According to ωB97M-V/SMD//B3LYP-D4 with no outer waters, aqueous [Zn(CHN4)(H2O)5]⁺ (octahedral, singlet, ligand bound by 1 ring N; ligand, in any protonation state: tetrazolate) has an intrinsic atomic orbital charge on Zn of 1.56 e, an intrinsic atomic orbital charge on the tetrazolate ligand of -0.83 e, a mean intrinsic atomic orbital charge per water ligand of 0.05 e and an intrinsic atomic orbital charge on the most positive H of 0.434 e. At the HSE06 level, Cr replacing Mo (Cr_{Mo}) in 3R-molybdenum disulfide [R3m, #160] (remark: less sure for a partly filled d or f shell; a charge may not be stable; this method missed its lab check) shows a transition level above valence band (-1/-2) of 1.29 eV and a transition level below conduction band (-1/-2) of 0.05 eV. According to r2SCAN+rVV10, Rh_n (n = 3) on O-precovered Mo(110) (½ ML O in threefold hollows, 2×1 periodicity) (minimum-energy geometry found, adsorbate–surface reaction allowed) (remark: it reacts with the surface, and a lower structure may well be missing) has a shortest Rh-Rh distance within the cluster of 2.76 Å, a shortest distance to a surface Mo atom of 2.41 Å, a net Bader charge on the cluster of -1.33 e, a net Hirshfeld spin moment on the cluster of 0.0 μB and an adhesion energy against the free cluster frozen in this shape (positive if bound) of 13.07 eV. At the PBEsol (partly with r2SCAN force constants) + T-matrix and Boltzmann transport level, a Ce substitutional (Ce_{C}) in cubic carbon [Fd-3m, #227] (neutral defects, 1 × 10²⁰ cm⁻³, 300 K, RTA) (remark: the same calculation in r2SCAN missed its lab check; from a small supercell, whose images affect the defect strongly) shows a phonon frequency (below which 50% of the heat is carried) of 12 THz and a phonon mean free path (below which 50% of the heat is carried) of 120 nm. At the HSE06+D3(BJ)//r2SCAN+rVV10 level, the AlN(10-10)-supported In_2 cluster (bare support) (lowest total energy among the structures sampled, no cluster-surface reaction) (remark: the same calculation in r2SCAN+rVV10 missed its lab check; the program warned about an electronic state) shows a binding energy per atom against isolated adatoms (positive if bound) of 0.10 eV and an energy to detach one atom as an isolated adatom of 0.20 eV. According to r2SCAN-D4//ωB97X-D3(BJ), the reactant complex of the gas-phase ligand exchange Pt(acac)2 + Zn(C2H5)2 → Pt(C2H5)(acac) + Zn(C2H5)(acac) (singlet; acac: acetylacetonate) (remark: not checked against measurements) has an enthalpy at 298 K relative to the separated reactants of -54.2 kJ/mol. At the optB88-vdW//r2SCAN+rVV10 level, the reaction [C4H7O2]* + HfCl4 → Cl* + [C4H7O2]HfCl3 at a full inhibitor layer of butanoic acid (bound by nPrCOOH + OH* → C4H7O2* + H2O; 3.4 per nm²) on a-SiO2 with a surface OH coverage of 4.1 per nm² (surface cell area 1.45 nm²) (remark: not checked against measurements; one patch of a glass that a learned potential made; the slab has a lower form) shows a reaction energy (from the separated reactants to the adsorbed products) of -1.29 eV. According to PBEsol + Landauer transport, Sc guest atoms at the symmetric (10-11)[1-210] tilt boundary of hcp Ru (taking the place of ruthenium atoms, 1.52 solute atoms per square nanometre) (remark: the same calculation in r2SCAN missed its lab check on pure metals' clean boundaries; may not be converged) has a specific resistance added to the clean boundary's of 0.153 fΩ m², a specific resistance of 0.436 fΩ m², a mean electron reflection probability of 41.4 % and a Landauer conductance per area of 0.9480 ×10¹⁵ S/m². According to optB86b-vdW, parallel-stacked bilayer WS2 at the midpoint of the sliding path from AbA BcB to AbA CaC (out-of-plane pressure of 4 GPa, stacking labeled bottom to top, anions in uppercase) (remark: not checked against measurements; sensitive to the choice of valence shells) has an energy (enthalpy) relative to AbA BcB stacking of 37.15 meV per unit cell and an interlayer spacing between the facing atomic planes of 2.839 Å. At the r2SCAN ΔSCF on r2SCAN+rVV10 geometries level, a surface Ir atom (bonded to 9 Ir, and to F of the adsorbate; 1.2 Å below the adsorbate-free surface's top heavy atom; one of 2 alike) beside intact adsorbed MoF6 on Ir(111) surface with a 1/4 ML (2×2) oxygen overlayer in fcc hollow sites (coverage 0.98 × 10¹⁴ cm⁻²) (remark: its lab check passed, but had no case like this; partly dissociated, with a bond stretched by over 18%; a bond of the surface opens) shows a core-level Ir 4f7/2 binding energy (from the Fermi level, calibrated to one measured line) of 60.65 eV, a core-level Ir 4f7/2 binding-energy shift (relative to the substrate's own line) of -0.15 eV, an initial-state part of the Ir 4f7/2 shift (relative to the substrate's own line) of -0.17 eV and a final-state (screening) part of the Ir 4f7/2 shift (relative to the substrate's own line) of 0.02 eV. At the PW6B95-D3(BJ)//ωB97X-D3(BJ) level, the gas-phase reaction HfI4 + HOSiH2OSiH2OH → Hf(OSiH2OSiH2OH)I3 + HI (second reactant: a molecular model of a pair of neighbouring silanols; surface modeled: silica) (remark: not checked against measurements; the new group bends back onto the metal, which a surface may not allow) shows a reaction enthalpy at 298 K of -65.0 kJ/mol. According to harmonic transition-state theory on r2SCAN+rVV10//rev-vdW-DF2, the AlH(CH3)2Cl + NiCl → Al(CH3)2Cl + NiHCl reaction with all species adsorbed on Al/Ni-terminated NiAl(110) (remark: the same calculation in rev-vdW-DF2 missed its lab check on barriers; only an estimate, as no saddle converged) has a log10 of the forward rate constant in s⁻¹ (200 °C, per site at unit coverages) of 13.0, a log10 of the forward rate constant in s⁻¹ (300 °C, per site at unit coverages) of 13.1, a log10 of the forward rate constant in s⁻¹ (400 °C, per site at unit coverages) of 13.1 and a log10 of the backward rate constant in s⁻¹ (300 °C, per site at unit coverages) of 4.8. At the r2SCAN level, silicon atom replacing rhodium at the Σ3 [1-10](112) symmetric tilt grain boundary in RhAl of CsCl type (1 solute atom per 0.87 nm²) (remark: not checked against measurements) shows a segregation energy from a substitutional site in bulk RhAl (negative if bound) (most stable site) of -1.33 eV. According to HISS + one-dimensional multiphonon theory with HSE06 coupling, Mo on Hf's site in monoclinic HfO2 [P21/c] (net spin 1 μB at charge +1 and 2 μB at charge 0) (remark: the host also self-traps holes; from an extrapolated curve; such values missed their lab check badly, and real capture can be far faster) has a direct multiphonon capture cross-section at 300 K (hole capture at charge 0) of 1.2e-22 cm². According to r2SCAN with semicore states, a Ga atom (bonded to 4 O at 1.83 to 1.92 Å) in amorphous In-Ga-Zn oxide (In:Ga:Zn = 1:3:2) (defect-free, quenched sample 4) (remark: such values missed their lab check; a learned potential made the glass) has a quadrupole coupling C_Q of ⁷¹Ga of 23.6 MHz. According to ωB97M-V/C-PCM//B3LYP-D4 with no outer waters, the aqueous equilibrium [B(OH)4]⁻ + C2H2O4 ⇌ [B(C2O4)(OH)2]⁻ + 2 H2O (ligand, in any protonation state: oxalate) (remark: not checked against measurements, and ωB97M-V/SMD's mean absolute error on binding constants is 8.1 log units) has a log10 of the equilibrium constant at 25 °C of 18.3.